compound & space group & functional & remark & result \\
\hline
lanthanum zinc tin sulfide (La$_2$ZnSnS$_5$) & Cmc2$_1$ & r²SCAN + SOC & The undoped crystal's own electrons and holes change the coefficient by 10 μV/K or more up to 10¹⁹ per cm³ at 900 K, and the second set's often at heavier doping and lower temperature too. Those values hang on the gap, and on giving electrons and holes the same relaxation time. r2SCAN usually makes a gap too narrow. HSE06 gives these bands a gap of 1.09 eV & electrical conductivity per relaxation time σ/τ of the undoped material at 600 K 0.0029 ×10¹⁸ per Ω m s; electrical conductivity per relaxation time σ/τ of the undoped material at 900 K 0.065 ×10¹⁸ per Ω m s \\
magnesium mercury cadmium telluride (MgHg$_2$CdTe$_4$) & I$\bar{4}$2m & r²SCAN + SOC & The undoped crystal's own electrons and holes change the coefficient by 10 μV/K or more up to 10¹⁸ per cm³ at 600 K and up to 10¹⁹ at 900 K, and the second set's often at heavier doping and lower temperature too. Those values, of which some even have their sign reversed, hang on the gap, and on giving electrons and holes the same relaxation time. r2SCAN usually makes a gap too narrow. HSE06 gives these bands a gap of 0.85 eV & relaxation-time-normalized electrical conductivity of the undoped crystal parallel to the a axis at 300 K 6e-05 ×10¹⁸ per Ω m s; relaxation-time-normalized electrical conductivity of the undoped crystal parallel to the a axis at 600 K 0.023 ×10¹⁸ per Ω m s; relaxation-time-normalized electrical conductivity of the undoped crystal parallel to the a axis at 900 K 0.21 ×10¹⁸ per Ω m s; undoped electrical conductivity over relaxation time along the c axis at 300 K 5.4e-05 ×10¹⁸ per Ω m s; undoped electrical conductivity over relaxation time along the c axis at 600 K 0.021 ×10¹⁸ per Ω m s; undoped electrical conductivity over relaxation time along the c axis at 900 K 0.19 ×10¹⁸ per Ω m s \\